Computed values

With ωB97M-V/C-PCM//B3LYP-D4, we obtain for Ge–Si bond cleavage in GeHF$_2$-SiH$_3$ (a cluster model of SiGe) by HF in aqueous solution (reactants plus 3 explicit H2O, etchant conc. 1 M, direct non-adduct route) (remark: this method missed its lab check; ωB97M-V's barriers for Ge and SiGe are far above those from measured etch rates) an activation free energy at 25 °C (largest rise from the reactants or any earlier minimum) of 191.6 kJ/mol and a common logarithm of the transition-state theory (TST) rate per bond per second in 1 molar etchant at 25 °C of -20.8.

With ωB97M-V/C-PCM//B3LYP-D4, we obtain for the aqueous cleavage of the Si-Si bond of SiF2-Si on an edge of a ten-atom cage cut from silicon and capped with H, as on a (100) face (a cluster model of silicon) by OH⁻ (3 further explicit waters, etchant at 1 mol/L, associative path) (remark: this method missed its lab check; rough, as its top isn't a saddle) an activation free energy at 25 °C (largest rise from the reactants or any earlier minimum) of 43.7 kJ/mol and a common logarithm of the transition-state theory (TST) rate per bond per second in 1 molar etchant at 25 °C of 5.1.

Calculations on the aqueous cleavage of the Zn-O bond of Zn(OH)(H2O)2-OZn(OH)(H2O)2 (a cluster model of an oxide of In, Ga, Zn or Sn, such as IGZO or ITO) by Cl⁻ (3 additional explicit H₂O, etchant at 1 mol L⁻¹, path starting with binding of the new group at the metal center) with ωB97M-V/SMD//B3LYP-D4 (remark: this method missed its lab check; the metal has fewer neighbors than in many solids, so may react far more easily than its film; the metal may hold too few waters; ωB97M-V's barriers on metals are below measured ones; forms with a further bridge, which can be much lower, were left out) yield an activation free energy at 25 °C (largest rise from the reactants or any earlier minimum) of 36.6 kJ/mol and a common logarithm of the transition-state theory (TST) rate per bond per second in 1 molar etchant at 25 °C of 6.4.

With LC-ωPBE-D3(BJ)/SMD//B3LYP-D4, we obtain for Ge-Si bond breaking by F⁻(aq) in SiGe modeled as a Ge(OH)$_2$F-SiH$_3$ cluster (microsolvated by 3 extra waters, 1 mol/L etchant, associative route, not the most favorable path found) (remark: this method missed its lab check; ωB97M-V's barriers for Ge and SiGe are far above those from measured etch rates) an activation free energy at 25 °C (largest rise from the reactants or any earlier minimum) of 181.5 kJ/mol.

Calculations on the wet-etch step in which aqueous H$_2$O$_2$ breaks the Sn-O bond of the SnO$_2$ cluster model Sn(OH)$_3$-OSn(OH)$_3$ while keeping its own O-O bond (3 additional explicit H₂O, etchant at 1 mol L⁻¹, path starting with binding of the new group at the metal center) with ωB97M-V/C-PCM//B3LYP-D4 (remark: this method missed its lab check; the metal has fewer neighbors than in many solids, so may react far more easily than its film; the metal may hold too few waters; ωB97M-V's barriers on metals are below measured ones; forms with a further bridge, which can be much lower, were left out) yield an activation free energy at 25 °C (largest rise from the reactants or any earlier minimum) of 57.6 kJ/mol and a common logarithm of the transition-state theory (TST) rate per bond per second in 1 molar etchant at 25 °C of 2.7.

Calculations on Ge(OH)$_3$-H oxidation at the Ge-H bond (oxidant: AcOOH, solvent: water) (3 additional explicit water molecules, 1 M etchant, single-step oxidation, alternative to the lowest pathway found) with r²SCAN-D4/SMD//B3LYP-D4 (remark: this method missed its lab check; ωB97M-V's barriers for Ge and SiGe are far above those from measured etch rates) yield an activation free energy at 25 °C (largest rise from the reactants or any earlier minimum) of 66.1 kJ/mol.

Calculations on aqueous-phase Zn–O bond scission by H$_2$SO$_4$ in the Zn(OH)(H$_2$O)$_2$–OZn(OH)(H$_2$O)$_2$ cluster model of In-, Ga-, Zn- or Sn-based oxides (IGZO, ITO, etc.) (via initial addition of the incoming ligand to the metal, 1 M etchant as a preformed complex, 3 added explicit waters) with ωB97M-V/SMD//B3LYP-D4 (remark: this method missed its lab check; the metal has fewer neighbors than in many solids, so may react far more easily than its film; the metal may hold too few waters; ωB97M-V's barriers on metals are below measured ones; forms with a further bridge, which can be much lower, were left out) yield an activation free energy at 25 °C (largest rise from the reactants or any earlier minimum) of 38.4 kJ/mol and a log10(k$_{Eyring}$/s⁻¹) per bond at 25 °C with 1 mol/L pre-associated etchant of 6.1.

With PBE0-D3(BJ)/SMD//B3LYP-D4, we obtain for the Ge–N bond-breaking step in wet etching of surface-oxidized germanium nitride by aqueous HF with H$_3$O⁺ (Ge(OH)$_3$-NH$_2$ cluster) (explicit solvation by 3 extra waters, 1 molar etchant in preassociated form, associative channel) (remark: this method missed its lab check) an activation free energy at 25 °C (largest rise from the reactants or any earlier minimum) of 55.2 kJ/mol and a log10(k$_{Eyring}$/s⁻¹) per bond at 25 °C with 1 mol/L pre-associated etchant of 3.1.

With LC-ωPBE-D3(BJ)/SMD//B3LYP-D4, we obtain for aqueous-phase scission of the hafnium–oxygen bond in Hf(OH)$_2$F-OHf(OH)$_3$ (a molecular model for HfO$_2$) by the OH⁻ ion (microsolvated by 3 additional H2O, c(etchant) = 1 mol/L, bond hydrolysis) (remark: this method missed its lab check; the metal has fewer neighbors than in many solids, so may react far more easily than its film; the metal may hold too few waters; ωB97M-V's barriers on metals are below measured ones; forms with a further bridge, which can be much lower, were left out) an activation free energy at 25 °C (largest rise from the reactants or any earlier minimum) of 57.5 kJ/mol and a common logarithm of the transition-state theory (TST) rate per bond per second in 1 molar etchant at 25 °C of 2.7.

With LC-ωPBE-D3(BJ)/SMD//B3LYP-D4, we obtain for the aqueous oxidation of the Si-Si bond of SiH2(OH)-SiH2F (a cluster model of silicon) by HO2⁻ (3 further explicit waters, etchant at 1 mol/L, multistep oxidation) (remark: this method missed its lab check) an activation free energy at 25 °C (largest rise from the reactants or any earlier minimum) of 44.3 kJ/mol and a common logarithm of the transition-state theory (TST) rate per bond per second in 1 molar etchant at 25 °C of 5.0.

Calculations on Si–O bond cleavage in Si(OSiH$_3$)F$_2$-OSiH$_3$ (a cluster model of SiO$_2$) by HF in aqueous solution (explicit solvation by 6 further H2O, 1 mol dm⁻³ etchant, by an associative mechanism) with LC-ωPBE-D3(BJ)/SMD//B3LYP-D4 (remark: this method missed its lab check) yield an activation free energy at 25 °C (largest rise from the reactants or any earlier minimum) of 45.8 kJ/mol and a common logarithm of the transition-state theory (TST) rate per bond per second in 1 molar etchant at 25 °C of 4.8.

With ωB97M-V/C-PCM//B3LYP-D4, we obtain for the aqueous cleavage of the Si-Si bond of SiH2(OH)-SiH2CH3 (a cluster model of carbon-doped silicon) by OH⁻ (microsolvated by 3 extra waters, 1 mol/L etchant, associative route, not the most favorable path found) (remark: this method missed its lab check) an activation free energy at 25 °C (largest rise from the reactants or any earlier minimum) of 48.7 kJ/mol.

Calculations on Ge–H bond oxidation by peracetic acid (PAA) in water for the Ge(SiH$_3$)$_2$(OH)-H cluster model of SiGe (concerted oxidation with 3 additional explicit waters, etchant concentration 1 mol L⁻¹) with ωB97M-V/C-PCM//B3LYP-D4 (remark: this method missed its lab check; B3LYP-D4 and ωB97M-V disagree, so the saddle may be misplaced; probably too high, as this functional overestimates saddles with a long O-O bond; ωB97M-V's barriers for Ge and SiGe are far above those from measured etch rates) yield an activation free energy at 25 °C (largest rise from the reactants or any earlier minimum) of 132.0 kJ/mol and a common logarithm of the transition-state theory (TST) rate per bond per second in 1 molar etchant at 25 °C of -10.3.

Calculations on the aqueous oxidation of the Si-H bond of Si-H on the dimer of a nine-atom cage cut from Si(100) and capped with H (a cluster model of silicon) by H2O2 (3 additional explicit water molecules, 1 M etchant, single-step oxidation, alternative to the lowest pathway found) with LC-ωPBE-D3(BJ)/SMD//B3LYP-D4 (remark: this method missed its lab check) yield an activation free energy at 25 °C (largest rise from the reactants or any earlier minimum) of 199.5 kJ/mol.

With r²SCAN-D4/SMD//B3LYP-D4, we obtain for Si-Br acid hydrolysis of Si(SiH$_3$)$_3$-Br with H$_3$O⁺ (halogen-etched Si cluster model, aqueous) (explicit solvation by 3 further H2O, 1 mol dm⁻³ etchant, by an associative mechanism) (remark: this method missed its lab check; rough, as its top isn't a saddle; probably too high, as the hydronium must stay beside the bond) an activation free energy at 25 °C (largest rise from the reactants or any earlier minimum) of 87.1 kJ/mol and a common logarithm of the transition-state theory (TST) rate per bond per second in 1 molar etchant at 25 °C of -2.5.

With LC-ωPBE-D3(BJ)/SMD//B3LYP-D4, we obtain for the aqueous cleavage of the Ge-Te bond of GeH2(OH)-TeGeH3 (a cluster model of GeTe) by acid hydrolysis with H3O⁺ (3 further explicit waters, etchant at 1 mol/L, direct path with no adduct) (remark: this method missed its lab check; probably too high, as the hydronium must stay beside the bond) an activation free energy at 25 °C (largest rise from the reactants or any earlier minimum) of 103.1 kJ/mol and a common logarithm of the transition-state theory (TST) rate per bond per second in 1 molar etchant at 25 °C of -5.3.